Calculated properties

gaseous SiCl2(NH2)2, name: diaminodichlorosilane
functional: binary-encounter-Bethe (BEB) theory on G0W0 levels//ωB97X-D3(BJ)
remark: not checked against measurements
electron energy at the peak of the ionization cross section: 72 eV

the aqueous cleavage of the Si-Si bond of Si(OH)3-Si(SiH3)2GeH3 (a cluster model of SiGe) by water, 3 further explicit waters, in pure water, associative path
functional: ωB97M-V/SMD//B3LYP-D4
remark: this method missed its lab check
gas-phase electronic part of the Gibbs energy barrier at 25 °C: 88.4 kJ/mol
continuum solvation part of the Gibbs energy barrier at 25 °C: -52.3 kJ/mol
zero-point part of the Gibbs energy barrier at 25 °C: -11.5 kJ/mol
thermal enthalpy part of the Gibbs energy barrier at 25 °C: -0.5 kJ/mol
entropic (-TΔS) part of the Gibbs energy barrier at 25 °C: 46.2 kJ/mol